crystal & system & functional & nuclear quadrupole coupling constant (NQCC) of gallium-69 [MHz] & net spin within the atom's Voronoi cell [electrons] \\
\hline
wurtzite GaN & defect pair of a Mn-for-Ga substitution and a N-site vacancy, charge +3, spin 2, about Cs symmetry, nucleus: Ga with 4 N at 1.94 to 1.97 Å, 3.34 Å from the atom with the most spin & PBEsol on HSE06 geometries & -6.42 & 0.015 \\
β-Ga2O3 & defect pair of a Mg-for-Ga substitution and a Zn-for-Ga substitution, charge -1, spin 1/2, on the Ga site with 4 O at a mean 1.84 Å and the Ga site with 6 O at a mean 2.00 Å, about C1 symmetry, nucleus: Ga with 4 O at 1.83 to 1.87 Å, 3.36 Å from the atom with the most spin & r²SCAN on HSE06 geometries & -17.5 & -0.002 \\